Computed values

Task: estimate the PBEsol on rescaled r2SCAN geometries result for a free-standing 0.82 nm diameter [0001] nanowire of VSi2 in P6222 (27 atoms per repeat, as V9Si18) (remark: another spin state competes).
Answer: g(E_F), electronic density of states per atom at the Fermi level 0.640 states/(eV atom)

Task: estimate the RPBE on rescaled PBEsol geometries result for a substrate-free layer, 0.4 nm thick, parallel to the (111) plane of Ni (nickel) in #225 (2 atomic layers).
Answer: g(E_F), electronic density of states per atom at the Fermi level 1.65 states/(eV atom)

Q: What does LDA on PBEsol geometries give for amorphous W₃₆Si₂₄C₄₀ (a-W₃₆Si₂₄C₄₀) (melt-quenched) (remark: some light atoms bonded to each other; a learned potential made the glass)?
A: The electronic DOS N(ε_F) per atom is 0.35 states/(eV atom).

Task: estimate the r2SCAN on PBEsol geometries result for Zn randomly substituted for Si in TiSi₂ (titanium disilicide) in #70 (6.2 per 100 lattice sites, or 9% of the Si sites).
Answer: g(E_F), electronic density of states per atom at the Fermi level 0.45 states/(eV atom)

Q: What does PBEsol on rescaled r2SCAN geometries give for a freestanding NW (wire axis ∥ [100], D = 0.62 nm) of TaC (tantalum(IV) carbide) in #225 (12 atoms per repeat, as Ta6C6)?
A: The g(E_F), electronic density of states per atom at the Fermi level is 0.538 states/(eV atom).

Task: estimate the r2SCAN on PBEsol geometries result for Zn randomly substituted for Mo in Mo (molybdenum) in #229 (3.0 per 100 lattice sites).
Answer: g(E_F), electronic density of states per atom at the Fermi level 0.53 states/(eV atom)

Q: What does RPBE on rescaled r2SCAN geometries give for a free-standing 0.44 nm diameter [110] nanowire of Ru2Al3 in I4/mmm (5 atoms per repeat, as Al3Ru2) (remark: functionals differ widely on its moments; its moments gain little, and may vanish with more k-points)?
A: The g(E_F), electronic density of states per atom at the Fermi level is 0.989 states/(eV atom).

Q: What does r2SCAN give for a free-standing 0.97 nm diameter [2-1-10] nanowire of Re in P63/mmc (14 atoms per repeat)?
A: The g(E_F), electronic density of states per atom at the Fermi level is 0.832 states/(eV atom).

Task: estimate the LDA on PBEsol geometries result for amorphous W₇₂B₁₈N₁₀ (a-W₇₂B₁₈N₁₀) (melt-quenched) (remark: a learned potential made the glass).
Answer: electronic DOS N(ε_F) per atom 0.51 states/(eV atom)

Q: What does r2SCAN on PBEsol geometries give for Sb randomly substituted for Si in NiSi (nickel monosilicide) in #62 (12.0 per 100 lattice sites, or 24% of the Si sites) (remark: a cell changed shape, which a film might not allow)?
A: The g(E_F), electronic density of states per atom at the Fermi level is 0.36 states/(eV atom).

Task: estimate the r2SCAN result for a free-standing 0.72 nm thick (100) film of NiAl in Pm-3m (5 atomic layers, both faces Al-terminated) (remark: magnetic here, unlike the bulk, perhaps spuriously; another spin state competes).
Answer: g(E_F), electronic density of states per atom at the Fermi level 0.467 states/(eV atom)

Task: estimate the r2SCAN result for a freestanding NW (wire axis ∥ [2-1-10], D = 0.47 nm) of Ti (titanium) in #194 (3 atoms per repeat) (remark: magnetic here, unlike the bulk, perhaps spuriously; another spin state competes).
Answer: g(E_F), electronic density of states per atom at the Fermi level 0.897 states/(eV atom)

Q: What does RPBE on rescaled r2SCAN geometries give for a free-standing 3.95 nm thick (111) film of Rh in Fm-3m (18 atomic layers) (remark: functionals differ widely on its moments)?
A: The g(E_F), electronic density of states per atom at the Fermi level is 1.45 states/(eV atom).

Task: estimate the LDA on PBEsol geometries result for Ag randomly substituted for Co in CoSi₂ (cobalt disilicide) in #225 (2.9 per 100 lattice sites, or 9% of the Co sites).
Answer: g(E_F), electronic density of states per atom at the Fermi level 0.28 states/(eV atom)

Task: estimate the RPBE on rescaled r2SCAN geometries result for a substrate-free layer, 1.75 nm thick, parallel to the (001) plane of Ni₂Si (dinickel silicide) in #62 (30 atomic layers, both faces Ni-terminated and cut 0.64 Å above the next Si layer).
Answer: g(E_F), electronic density of states per atom at the Fermi level 0.527 states/(eV atom)

Task: estimate the r2SCAN result for a freestanding NW (wire axis ∥ [110], D = 0.48 nm) of Mo₂N (dimolybdenum nitride) in #141 (9 atoms per repeat, as Mo6N3) (remark: partly reconstructed from the ideal cut; magnetic here, unlike the bulk, perhaps spuriously; functionals differ widely on its moments; another spin state competes).
Answer: N(E_F) (with broadening, E_F within the gap) 0.0068 states/(eV atom)

Q: What does LDA on PBEsol geometries give for randomly placed As atoms on Cu sites in Cu in Fm-3m (12.0 per 100 lattice sites)?
A: The g(E_F), electronic density of states per atom at the Fermi level is 0.30 states/(eV atom).

Q: What does r2SCAN give for a substrate-free layer, 2.94 nm thick, parallel to the (0001) plane of Ta₂N (tantalum heminitride) in #164 (18 atomic layers, both faces Ta-terminated and cut 1.26 Å above the next N layer)?
A: The g(E_F), electronic density of states per atom at the Fermi level is 0.447 states/(eV atom).

Task: estimate the LDA on PBEsol geometries result for Mo randomly substituted for Sc in Al₃Sc (scandium trialuminide) in #221 (5.8 per 100 lattice sites, or 23% of the Sc sites).
Answer: g(E_F), electronic density of states per atom at the Fermi level 0.41 states/(eV atom)

Task: estimate the PBEsol on rescaled r2SCAN geometries result for a free-standing 1.26 nm thick (100) film of Cu3Al in Pmmn (with the a axis shorter than b, 6 atomic layers).
Answer: g(E_F), electronic density of states per atom at the Fermi level 0.364 states/(eV atom)

Task: estimate the RPBE on rescaled r2SCAN geometries result for a substrate-free layer, 1.14 nm thick, parallel to the (110) plane of WSi₂ (tungsten silicide) in #139 (5 atomic layers, with 5.6 F atoms/nm² adsorbed in an ordered layer on the top face) (remark: functionals differ widely on its moments).
Answer: N(E_F) per atom of the conductor 0.639 states/(eV atom)

Q: What does PBEsol on rescaled r2SCAN geometries give for a substrate-free layer, 1.1 nm thick, parallel to the (100) plane of CuAl₂ (copper dialuminide) in #140 (11 atomic layers, both faces Al-terminated and cut 1.09 Å above the next Al layer, with 3.5 N atoms/nm² adsorbed in an ordered layer on the top face) (remark: partly reconstructed from the ideal cut)?
A: The N(E_F) per atom of the conductor is 0.525 states/(eV atom).

Task: estimate the PBEsol on rescaled r2SCAN geometries result for a substrate-free layer, 1.19 nm thick, parallel to the (111) plane of Au (gold) in #225 (5 atomic layers, with 6.8 N atoms/nm² adsorbed in an ordered layer on the top face).
Answer: N(E_F) per atom of the conductor 0.326 states/(eV atom)

Task: estimate the LDA on PBEsol geometries result for amorphous Ru₆₀Al₁₅O₂₅ (a-Ru₆₀Al₁₅O₂₅) (melt-quenched) (remark: its elements have begun to separate, so it may depend on the cell's size; a learned potential made the glass).
Answer: electronic DOS N(ε_F) per atom 0.66 states/(eV atom)